Computed values

| compound | system | functional | remark | ΔH(298 K) of reaction [eV] |
|---|---|---|---|---|
| reaction 1/2 [RhCl3]2(g) → Rh(s) + 3/2 Cl2(g) | - | ωB97M(2) with measured sublimation enthalpies | the same calculation in ωB97M-V missed its lab check | 0.72 |
| deposition of NiSi₂(s) from Ni(CH₂CHCH₂)₂(g) and 2/3 Si₃H₈(g), releasing 2 CH₃CHCH₂(g) and 5/3 H₂(g) | - | ωB97M(2) with measured sublimation enthalpies and rev-vdW-DF2's formation energy of the solid | the same calculation in ωB97M-V missed its lab check | -2.15 |
| reaction MoOF4(g) + 1/2 (CH3)2NNH2(g) → Mo(s) + CO(g) + 1/2 N2(g) + 4 HF(g) | - | ωB97M(2) with measured sublimation enthalpies | the same calculation in ωB97M-V missed its lab check | 1.16 |
| reaction 4/3 RuOF4(g) + 4/3 SiH4(g) → Ru(s) + 1/3 RuO4(g) + 4/3 SiF4(g) + 8/3 H2(g) | - | ωB97M(2) with measured sublimation enthalpies | the same calculation in ωB97M-V missed its lab check | -12.27 |
| reaction Ti(CH3CH(CH3)O)4(g) + 4 SiHCl3(g) → TiSi2(s) + 2 SiCl4(g) + 4 CH3C(CH3)O(g) + 2 H2(g) + 4 HCl(g) | - | ωB97M(2) with measured sublimation enthalpies and rev-vdW-DF2's formation energy of the solid | the same calculation in ωB97M-V missed its lab check | 7.66 |
| reaction Ir(CH2CHCH2)3(g) + 9 (CH3)2NNH2(g) → Ir(s) + 9 CH3NCH2(g) + 9 HCN(g) + 33/2 H2(g) | - | CCSD(T) with measured sublimation enthalpies | - | 9.65 |
| reaction Sc(Me-amd)Cp2(g) + 3 AlH3(N(CH3)3)(g) → Al3Sc(s) + 12/5 CpH(g) + 3 N(CH3)3(g) + 2 HCN(g) + 29/5 H2(g) | Me-amd: N,N'-dimethylacetamidinate | ωB97M(2) with measured sublimation enthalpies and rev-vdW-DF2's formation energy of the solid | the same calculation in ωB97M-V missed its lab check | 6.26 |
| reaction Ni(CH2CHCH2)Cp(g) + 2 SiH3Cl(g) → NiSi(s) + 8/5 CpH(g) + SiCl2(g) + 16/5 H2(g) | - | ωB97M(2) with measured sublimation enthalpies and rev-vdW-DF2's formation energy of the solid | the same calculation in ωB97M-V missed its lab check | 1.35 |
| the reaction 2 NiCp2(g) + Si2H6(g) → Ni2Si(s) + cyclo[CH(SiH3)CHCHCHCH](g) + 3 CpH(g) | - | CCSD(T) with measured sublimation enthalpies and rev-vdW-DF2's formation energy of the solid | - | -2.34 |
| reaction 1/2 [CoCl2]2(g) + 3 SiH3N(CH3)2(g) → CoSi2(s) + 3 CH3NCH2(g) + SiCl2(g) + 6 H2(g) | - | ωB97M-V with measured sublimation enthalpies and rev-vdW-DF2's formation energy of the solid | this method missed its lab check | 2.15 |
| the reaction MoI4(g) + 9 SiH2Cl2(g) → MoSi2(s) + SiI4(g) + 6 SiHCl3(g) + 6 H2(g) | - | CCSD(T) with measured sublimation enthalpies and rev-vdW-DF2's formation energy of the solid | - | -4.71 |
| the reaction TaBr5(g) + 9/2 SiH4(g) → TaSi2(s) + 5/2 SiBr2(g) + 9 H2(g) | - | ωB97M(2) with measured sublimation enthalpies and rev-vdW-DF2's formation energy of the solid | the same calculation in ωB97M-V missed its lab check | 1.90 |
| reaction CoCp2(g) + 2 Al(CH3)2Cl(g) + 6 H2(g) → CoAl(s) + Al(CH3)Cl2(g) + 2 CH3CHCH2(g) + 2 C2H4(g) + CH3(g) + 2 CH4(g) | - | ωB97M(2) with measured sublimation enthalpies and rev-vdW-DF2's formation energy of the solid | the same calculation in ωB97M-V missed its lab check | -0.82 |